First-principles data

MgBe₂Se₃ (Cc)
functional: Boltzmann equation in r2SCAN
off-diagonal fraction κ_OD/κ_L at 300 K (BTE, r2SCAN): 0.98 %
κ_L anisotropy (max/min) at 300 K from the r²SCAN phonon BTE: 1.06
lowest directional κ_L at 300 K (r2SCAN, phonon BTE): 18.92 W/m-K
r2SCAN BTE mode-averaged phonon linewidth normalized by frequency at 300 K: 0.60 %
mean κ_lat at T = 300 K obtained by solving the phonon Boltzmann equation with r2SCAN force constants: 19.37 W/m-K
average lattice thermal conductivity at 300 K for a grain size of 20 nm (r2SCAN): 4.18 W/m-K

LiInF4 (Pbcn)
functional: Boltzmann equation in r2SCAN
off-diagonal fraction κ_OD/κ_L at 300 K (BTE, r2SCAN): 14.75 %
κ_L anisotropy (max/min) at 300 K from the r²SCAN phonon BTE: 2.39
lowest directional κ_L at 300 K (r2SCAN, phonon BTE): 1.78 W/m-K
r2SCAN BTE mode-averaged phonon linewidth normalized by frequency at 300 K: 3.51 %
mean κ_lat at T = 300 K obtained by solving the phonon Boltzmann equation with r2SCAN force constants: 3.21 W/m-K
average lattice thermal conductivity at 300 K for a grain size of 20 nm (r2SCAN): 1.99 W/m-K